formula	space group	system	method	remark	result
amorphous Ga-Zn mixed oxide with a molar Ga-to-Zn ratio of 1:1	-	Ga atom (bonded to 4 O; 3.01 Å from the defect) at interstitial H (charge -1; as a hydroxyl; nearest metals Zn at 2.4 Å, Ga at 2.5 Å, Ga at 2.6 Å, Zn at 2.7 Å and Ga at 3.0 Å)	HSE06 on r²SCAN geometries	such values missed their lab check; a learned potential made the glass; metals trap two of the electrons; includes a lasting rearrangement of the glass	⁷¹Ga NMR quadrupolar coupling parameter C_Q -21.7 MHz
baddeleyite (ZrO2)	-	complex formed by an O-site vacancy and a Sr-for-Zr substitution, charge +1, spin 1/2, on the O site with 3 Zr at a mean 2.09 Å, about C1 symmetry, nucleus: O with 3 Zr at 2.04 to 2.11 Å, 2.7 Å from the atom with the most spin	DD-PBE0 on HSE06 geometries	this charge is never the stable one	¹⁷O A_iso -3.93 MHz; anisotropic ¹⁷O hyperfine coupling constant b (A∥ = a + 2b) -3.84 MHz; C_Q(¹⁷O) -0.76 MHz; ∫(ρ↑ − ρ↓) dV over the atom's Voronoi cell 0.020 electrons
near-interface O interstitial in Al2O3/Ge(001)	-	0.1 Å into the amorphous Al2O3 from interface 2, the lower (001) face of Ge against Al2O3, bonded to 1 Al + 2 Ge at charge 0, bonded to 2 Ge at charge -2	HSE06	one site in one model; includes a wider rearrangement of the stack; its rebonding leaves an atom further out short of a bond; the defect moves or rebonds away from this site; not converged with the cell's size; this method missed its lab check	effective U for charge state -1 -1.45 eV
monoclinic Ga2O3	-	complex formed by an O-site vacancy and a Ca-for-Ga substitution, on the Ga site with 4 O neighbours at a mean 1.84 Å and the O site with 3 Ga neighbours at a mean 1.91 Å, net spin 1 μB at charge +2 and 0 μB at charge +1, in a metastable form at charge +1	HISS	-	mass-weighted displacement ΔQ between charge states +2 and +1 3.01 amu^½ Å; maximum atomic displacement between charge states +2 and +1 0.24 Å
Si(SiH3)3-H + F⁻ (aqueous Si-H cleavage, Si cluster model)	-	no further explicit waters, etchant at 1 mol/L, associative path	ωB97M-V/C-PCM//B3LYP-D4	this method missed its lab check; rough, as its top isn't a saddle; with so few waters the barrier may be far off	ΔG‡ at 25 °C (maximum rise in G from the reactants or any prior minimum) 97.0 kJ/mol; lg(k/s⁻¹) per bond from Eyring theory at 25 °C and c(etchant) = 1 mol/L -4.2
WC	P-6m2, #187	WC-type structure, under a constant hydrostatic pressure of 8 GPa, in tension along [0001], other stresses relaxed, stress and strain counted from the hydrostatic state	r2SCAN	past the first instability in r2SCAN	true stress at 15% elongation 98.8 GPa; true stress at 17.5% elongation 107.2 GPa; true stress at 20% elongation 113.0 GPa; true stress at 22.5% elongation 116.5 GPa; true stress at 25% elongation 118.2 GPa; true stress at 27.5% elongation 119.0 GPa
alpha-quartz SiO2	-	complex formed by a Zr-for-Si substitution and a B-for-Si substitution, in its lowest form at each charge	DD-r²SCAN	the supercell may bias an open shell's anisotropy; not checked against measurements	dE_f/dε for biaxial strain in the (001) plane, tension positive, q = 0 -31 meV/%; strain derivative of the defect formation energy for uniaxial stress along [100] (tensile strain positive), charge state 0, minimum over defect orientations -48 meV/%; dE_f/dε for uniaxial stress ∥ [100] (ε > 0 in tension, q = 0, max. over orientations) 45 meV/%
step in which adsorbed CH2C(O)CHCHCHC and adsorbed O react to give adsorbed CH2C(O)CCHCHC and adsorbed OH on Pt(111)	-	-	harmonic transition-state theory on optB88-vdW//rev-vdW-DF2	the same calculation in rev-vdW-DF2 missed its lab check on barriers	log10(k_f/s⁻¹) at 200 °C, per site at unit coverages 2.7; log10(k_f/s⁻¹) at 300 °C, per site at unit coverages 4.6; log10(k_f/s⁻¹) at 400 °C, per site at unit coverages 6.0; log10 of the reverse rate constant in s⁻¹ at 300 °C, per site at unit coverages 5.3